First-principles data

crystal  symmetry  case  method  remark  result
one He atom on free-standing graphene with a six-atom hole (one ring)  -  at the transition state for passing through  HSE06-D3(BJ) on r2SCAN+rVV10 geometries  -  size of the largest atomic moment that opposes the main one (in its PAW sphere) 0.59 μB; size of the largest atomic moment (in its PAW sphere) 0.59 μB
the 180° domain wall on (11-20) in wurtzite Ga0.500Sc0.500N  -  the armchair inversion boundary, one random arrangement of 240 sites  r2SCAN+rVV10  -  single-domain lattice constant a 3.387 Å; c (single domain) 5.084 Å
zinc-blende indium monoarsenide  -  lithium interstitial (Li_{i}), chemical potentials referenced to the elemental phases  rev-vdW-DF2 with HSE06 band edges  a lower state may be missing; not checked against measurements  formation energy (E_F = E_g/2) -1.11 eV; thermodynamically stable charge state at E_F = E_VBM + E_g/2 1 e
reaction Rh(C2H4)2(acac)* → Rh(C2H4)(acac)* + C2H4* on Rh(211)  -  acac: acetylacetonate  RPBE//rev-vdW-DF2  DFT didn't follow the whole path  activation energy from the adsorbed reactant 0.38 eV; transition-state energy relative to the gas-phase reactant 0.35 eV
Re(0001) with a terrace Br coverage of 3.8 nm⁻²  -  etch step *ReBr + *Br → ReBr2(g) (the Re is an adatom, and takes Br from the terrace), lateral cell area of 1.05 nm²  r2SCAN+rVV10  not checked against measurements; a higher saddle may lie on the way  kinetic barrier 0.46 eV; energy barrier of the back reaction from the adsorbed products 0.04 eV
H⁺ fragment ion production via e⁻ + CH3CHF2 → CH3CF2 + H⁺ + 2e⁻ in the gas phase  -  parent molecule: 1,1-difluoroethane  CCSD(T)//ωB97X-D3(BJ)  -  thermodynamic threshold (T = 0 K) 17.90 eV
Ru(CH3CH)Cp(CO)2 adsorbed on Ru(10-11)  -  -  optB88-vdW//rev-vdW-DF2  the same calculation in rev-vdW-DF2 missed its lab check; some starts fell apart, so it may be short-lived  formation energy taking Ru(s), CH4(g), H2O(g) and H2(g) as the reference states 7.13 eV
gaseous CoFCl2  -  name: dichlorofluorocobalt  ωB97M-V//ωB97X-D3(BJ)  -  Co 3d weight in the excess-electron MO of the relaxed anion 84 %; Cl 3p weight in the excess-electron MO of the relaxed anion 14 %; rms radius of the added electron's orbital at the anion equilibrium geometry 1.2 Å
Mo (110), bare  -  bis(ethylcyclopentadienyl)ruthenium adsorbed on a full inhibitor layer of (dimethylamino)trimethylsilane (bound by SiMe3(NMe2) → SiC5H14N* + ½ H2; 2.0 per nm²), lateral cell area: 1.54 nm²  optB88-vdW//r2SCAN+rVV10  not checked against measurements; the adsorbed precursor has a lower state, perhaps behind a barrier  adsorption energy for molecular (undissociated) adsorption, negative if favorable -0.95 eV
low-density amorphous structure of InGaZnO4 at 5.53 grams per cubic centimetre  -  O atom (bonded to 1 In, 1 Ga and 1 Zn; 2.79 Å from the defect) at an O vacancy holding one H (charge -1; as H on metal; the missing O was bonded to 4 In; nearest metals In at 1.9 Å, In at 2.0 Å, In at 2.5 Å, In at 2.7 Å and Ga at 3.6 Å)  HSE06 on r2SCAN geometries  such values missed their lab check; a learned potential made the glass; metals trap two of the electrons, and in HSE06 such forms are almost never as stable as charge +1; includes a lasting rearrangement of the glass  ¹⁷O C_Q 5.16 MHz
the reaction MoO2Cl2* → MoOCl2* + O* on Mo/Si-terminated tetragonal MoSi2(110)  -  -  optB88-vdW//rev-vdW-DF2  the same calculation in rev-vdW-DF2 missed its lab check; it probably has a faster way to split  activation energy from the adsorbed reactant 0.41 eV; transition-state energy relative to the gas-phase reactant -3.33 eV
the gas-phase reaction SnMe3Br → SnMe2Br + Me  -  -  ωB97M-V//PBE0-D3(BJ)  -  bond dissociation enthalpy, ΔH_298 288.9 kJ mol⁻¹; ΔG_r at 298 K and 1 bar 240 kJ mol⁻¹; ΔG_r at 500 K and 1 bar 205 kJ mol⁻¹; ΔG_r at 700 K and 1 bar 171 kJ mol⁻¹
neutral C atom interacting with a neutral Ne atom in vacuum  -  most stable electronic state found  scalar-relativistic r2SCAN  -  energy gap between the two lowest electronic configurations found at 0.6 Å 0.03 eV; energy gap between the two lowest electronic configurations found at 0.7 Å 0.94 eV; energy gap between the two lowest electronic configurations found at 2 Å 0.73 eV; energy gap between the two lowest electronic configurations found at 2.2 Å 0.39 eV; energy gap between the two lowest electronic configurations found at 2.4 Å 0.21 eV
diamond cubic Si  Fd-3m  Ga on Si's site next to interstitial H, charge 0, Cs symmetry  PBEsol at r2SCAN's lattice  -  d(H–Si) at the defect (64-atom host supercell, 1 k-point) 1.550 Å
dried amorphous SiO2, with strained, exposed Si and 1.4 free OH per nm²  -  surface O atom (bonded to 3 Si; 3.6 Å below the adsorbate-free surface's top heavy atom) beside intact adsorbed BF3, coverage 0.69 per nm²  r2SCAN on r2SCAN+rVV10 geometries  one small patch, and a learned potential made the glass; the surface is metastable, as it has a lower form; at best metastable, as a reacted form is lower  ground-state Bader charge of O -1.67 e; atoms-in-molecules (AIM) charge on O with the core vacancy present and its charge counted -0.99 e
wurtzite GaN alloyed with Sc at 8.33% of the cation sites  -  (0001) film, +2% biaxial strain, one Ga44Sc4N48 SQS  r2SCAN+rVV10  not checked against measurements  electromechanical coupling factor kt² 5.3 %
gas-phase reaction Co(dmamp)3 → Co(dmamp)2 + dmamp  -  dmamp: 1-dimethylamino-2-methyl-2-propoxo  PBE0-D3(BJ)  not checked against measurements; a ground state's spin is unsure  bond dissociation enthalpy, ΔH_298 153.1 kJ mol⁻¹; entropy change of the reaction at 298 K and 1 bar 191 J/(mol K)
CH3C(CH)NC adsorbed on the Ni/Si termination of NiSi(111)  -  -  rev-vdW-DF2  this method missed its lab check; the surface itself rearranges  ΔE_f (vs. CH4(g), NH3(g), H2(g)) 4.71 eV
bare W(110) versus amorphous Si3N4 with 4.3 NH2 and 4.3 NH per nm²  -  initial uptake of HfCl4 after the inhibitor trimethoxy(propyl)silane (100 Pa; a layer with a one-molecule gap in each cell wherever it stays), precursor supplied at 10 Pa  transition-state theory on optB88-vdW//r2SCAN+rVV10 (no better than guessing on published processes)  r2SCAN+rVV10 missed its lab check on sticking probabilities; first steps on ideal surfaces, not a film's selectivity; one patch of a glass that a learned potential made; the slab has a lower form; this approach missed its lab check on selectivity  log10 of the uptake rate ratio of W(110) to Si3N4 at 150 °C 0.0
gas-phase reaction BiH2(tBu) → BiH + isobutane  -  -  PBE0-D3(BJ)  not checked against measurements; the products need a change of spin  one-step enthalpic barrier at 298 K 141.3 kJ mol⁻¹; entropy of activation at 298 K and 1 bar (one step) 4 J/(mol K)
Heusler Ni2ZrGa  Fm-3m  r2SCAN structure  DFT (r2SCAN)  the lattice has imaginary phonons at 295 K in one or more functionals  ballistic-limit conductance per cross-sectional area, current crossing the (001) plane 0.692 ×10¹⁵ S/m²; ballistic-limit conductance per cross-sectional area, current crossing the (110) plane 0.742 ×10¹⁵ S/m²; ballistic-limit conductance per cross-sectional area, current crossing the (111) plane 0.796 ×10¹⁵ S/m²
freestanding Hf0.5Zr0.5O2 membrane with (010) faces and 6 cation layers, derived from the centrosymmetric Pbcn polymorph  -  indices based on a 4.9 × 5.7 × 5.2 Å unit cell, layered Hf/Zr ordering, 2 adsorbed H2O per face, 26 Å² surface cell  LDA on r2SCAN+rVV10 geometries  not checked against measurements; it may have no barrier to the lower form; only metastable  energy measured from the monoclinic (P21/c) bulk and a reservoir of free H2O at 0 K 71.7 meV per cation
ZB gallium monoarsenide  -  hafnium at the gallium position (HfGa), defect charge +1, concentration 1e20 cm⁻³, carrier-phonon scattering not included  PBEsol (partly with r2SCAN force constants) + T-matrix and Boltzmann transport  the same calculation in r2SCAN missed its lab check on dopants that give free carriers; from a small supercell, whose images affect the defect strongly  κ_lat at 300 K with the defects modeled as pure mass disorder 23.4 W m-1 K-1
bare W(110)  -  reaction HfCp(OMe)3 → C8H13HfO3* + H* (by C-H scission; HfCp(OMe)3 = (cyclopentadienyl)trimethoxohafnium) at a full inhibitor layer of (dimethylamino)trimethylsilane (bound by SiMe3(NMe2) → SiC5H14N* + ½ H2; 2.0 per nm²), 1.48 nm² cell, gas at 10 Pa  transition-state theory on rev-vdW-DF2//r2SCAN+rVV10  not checked against measurements; the inhibitors move aside, over an unknown barrier; with estimated vibrations  Arrhenius parameter E_a for the rate constant from the adsorbed state at 250 °C 0.83 eV; log10 of the forward rate constant from the adsorbed state (s⁻¹) at 250 °C -0.9; common logarithm of the rate coefficient for the reverse process (per second) at 250 °C 1.3; lg of the reactive collision probability at the surface at 250 °C -14.6
the gas-phase reaction SiMe3(NHiPr) → SiMe3(NH2) + propene  -  -  PBE0-D3(BJ)  not checked against measurements  enthalpy change of the reaction at 298 K 76.6 kJ mol⁻¹; entropy change of the reaction at 298 K and 1 bar 177 J/(mol K)
the gas-phase dissociation SnCl(OH)3 → SnCl(OH)2 + OH  -  -  r2SCAN-D4//ωB97X-D3(BJ)  not checked against measurements  energy required to break the bond at T = 0 K 3.49 eV
Ge-substituted Pca2₁ Hf0.5Zr0.5O2, 6.25% of cation sites  -  Hf15Zr15Ge2O64 SQS (one configuration), (111) film strained biaxially by 0%, collective polarization reversal with role reversal of polar and spacer layers  DFT-PBEsol  not checked against measurements; another path to the same state is lower  ferroelectric switching barrier 50.7 meV per formula unit
SiCH3(a) → CH3(a) + Si(a) on the Co(0001) facet  -  -  rev-vdW-DF2  not checked against measurements  reaction energy with each species adsorbed separately 0.53 eV
MoP (molybdenum monophosphide)  P-6m2, No. 187  isolated [2-1-10] nanowire with a diameter of 1.21 nm, made, 26 atoms/cell, cell formula Mo13P13, 300 K, I ∥ wire axis, site-projected within atomic spheres  DFT (r2SCAN)  magnetic here, unlike the bulk, perhaps spuriously; functionals differ widely on its moments; the k-mesh may miscount a channel  fraction of the ballistic conductance carried by undercoordinated atoms 58.0 %
polar orthorhombic (Pca21) Hf0.5Zr0.5O2 with Mg on 3.12% of the cation sites and compensating vacancies on 1.56% of the O sites  -  (001) film at +1% biaxial strain, one quasi-random Zr16Hf15MgO63 cell, single domain, axis 1 the long one and 3 along the polarization as counted from fluorite  r2SCAN+rVV10  not checked against measurements  piezoelectric stress coefficient e33 -1.66 C m⁻²; piezoelectric stress coefficient e31 -2.01 C m⁻²; piezoelectric stress coefficient e32 -1.69 C m⁻²; piezoelectric stress coefficient e15 -0.36 C m⁻²; piezoelectric stress coefficient e24 0.59 C m⁻²
a Ge vacancy near the interface of pseudomorphic Si0.75Ge0.25 on Si(001)  -  4.9 Å into the Si0.75Ge0.25 from interface 1, at a site bonded to 1 Ge + 3 Si  hybrid DFT (HSE06)  one site in one model  total spin magnetization in charge state +2 0.00 μB; shortest distance between neighboring atoms across the vacancy, Si-Ge, charge state +2 3.63 Å
a-Al2O3 with a surface OH coverage of 7.2 per nm²  -  reaction Mo(CO)6 → Mo(CO)5* + CO at a full inhibitor layer of methanesulfonic acid (bound by MeSO3H + OH* → CH3SO3* + H2O; 3.6 per nm²), less one molecule per cell,, 1.11 nm² surface unit cell, gas-phase pressure of 10 Pa  transition-state theory on r2SCAN+rVV10  not checked against measurements; from a constrained structure, not a true saddle; one patch of a glass that a learned potential made; the slab has a lower form; with estimated vibrations  log10 A (s⁻¹), reaction from the adsorbed state, 250 °C 12.9; log10 of the forward rate constant from the adsorbed state (s⁻¹) at 250 °C -4.9